Simulation summary

Within DD-PBE0 on HSE06 geometries, an O substitutional on As (O(As)) in zinc-blende gallium arsenide (charge 0, spin 1/2, about C3v symmetry, nucleus: As with 4 Ga at 2.45 to 2.51 Å, 4.57 Å from the atom with the most spin, mean of 6 alike) (remark: this charge is never the stable one) is found to have a ⁷⁵As nuclear quadrupole coupling constant of 31.1 MHz and a Voronoi atomic spin population ρ of 0.008 electrons.